Computed values

We ran LAK on r2SCAN geometries on a Zn atom (neighbours O at 1.88, 1.93 and 2.01 Å; nearest metal In at 2.66 Å; 1.86 Å from the defect) at an O vacancy holding one H (charge 0; as H on metal; the missing O was bonded to 2 In and 1 Zn; nearest metals Zn at 1.9 Å, In at 1.9 Å, In at 2.9 Å, In at 2.9 Å and Ga at 3.2 Å) in amorphous InGaZnO_x (In/Ga/Zn molar ratio 4/2/3) (remark: not checked against measurements; a learned potential made the glass; the isotropic part lacks core polarization; this form is never the stable one in HSE06) and found that its isotropic ⁶⁷Zn hyperfine coupling constant is 182 MHz, its smallest-magnitude principal value of the ⁶⁷Zn hyperfine tensor is 167 MHz, its principal ⁶⁷Zn HFCC (middle in magnitude) is 170 MHz and its ⁶⁷Zn hyperfine principal value (largest in magnitude) is 208 MHz.